intermetallic CaLaCu2 (P21/m) / r2SCAN meta-GGA / width of the hyperbolic frequency range: 0.00 eV / avg. Im ε_inter for λ from 800 to 2500 nm: 38
CaCu2S2 (I41/amd) / r2SCAN shifted to the HSE06 gap / ordinary refractive index at 589 nm: 2.63 / RI at 589 nm (along c): 2.57
intermetallic Pd2Pt5Al (I4/mmm) / r2SCAN meta-GGA / volume-normalized absorption cross section of a small nanosphere in water (400–700 nm): 12 μm²/μm³ / volume-normalized absorption cross section of a small nanosphere in water (700–1350 nm): 2.7 μm²/μm³
intermetallic CaMgAgSn2 (I-4m2) / r2SCAN meta-GGA / unscreened intraband plasma energy: 4.30 eV / lowest of the three principal unscreened plasma energies: 3.57 eV / ħω of the lowest plasmon: 12.23 eV / opaque-surface solar absorptance α_sol: 50 % / daylight transmission at 10 nm thickness: 26 % / width of the hyperbolic frequency range: 0.31 eV